formula & symmetry & theory & result \\
\hline
cubic BaSrAuZn & F4̄3m, no. 216 & r²SCAN & avg. Bader charge (Ba) 1.11 e; avg. Bader charge (Sr) 1.31 e; avg. Bader charge (Au) -1.50 e; avg. Bader charge (Zn) -0.91 e \\
tetragonal AgSn₅As₄ & I4/mmm, no. 139 & r²SCAN & avg. Bader charge (Ag) -0.31 e; avg. Bader charge (Sn) 0.65 e; avg. Bader charge (As) -0.74 e \\